Simulation summary

Within DFT-PBE, B6N5P [#8] ((001) biaxial strain, ε = +1.2%) is found to have a lattice parameter along the a axis of 10.14 angstrom, a cell parameter along the b axis of 2.697 angstrom, a c-axis length of 6.416 angstrom, a density ρ of 3.271 g/cm3, a mean NN distance of 1.611 angstrom and a distance from phosphorus to the closest atom in its first coordination shell of 1.805 angstrom.

Within LAK, orthorhombic yttrium chromite (in the ferromagnetic phase) is found to have a highest spin moment of any atom of 2.837 μB. When YCrO3 (orthorhombic perovskite, Pnma) is measured, the ordered moment is 3 μB (for Cr, neutron diffraction).

hcp rhenium (under uniaxial strain of +1.6% in the [1-100] direction) was studied in DFT-PBE (remark: doubtful), where its mean Fermi speed equals 4.725 10⁵ m/s.

Within DFT-r2SCAN, Pb2FeTaO6 [P4/mmm] (remark: not the ground state) is found to have a total magnetic moment per atom of 0.48 μ_B/atom.

Within PW91, Ba2LaTaO6 [#148] ((0001) biaxial strain, ε = +3%) is found to have a calculated E_g of 3.35 eV.

Within WC, a sheet of GeS is found to have an E_vac − E_VBM of 4.71 eV.

Within DFT (LDA), Si11C [#6] ((001) plane strained biaxially by +1%, remaining dimensions unchanged) is found to have a D(E) averaged from about 0.4 eV below to about 0.4 eV above E_F of 0.060 states/eV per atom.

Within DFT-HSE06, ZrVN2 [#164] is found to have a highest spin moment of any atom of 1.199 μB.

Within DFT-r2SCAN, FePI [Pmn21] (-2% uniaxial strain along [010]) is found to have a strain energy of 2.117 meV per atom and a uniaxial stress (tension positive) of -1.846 GPa.

Within DFT-PBE, Zn2PbP2 [#115] is found to have a B_0 of 66 GPa.

Within DFT-PBEsol, H4MnO2Br2 [#12] (under uniaxial strain of +3% in the [010] direction) (remark: not the ground state) is found to have a volume per atom of 14.4 Å3/atom.

TiW [#156] was studied in PET-OMAD-S (machine-learned potential), where its volume per atom equals 16.2 Å3/atom.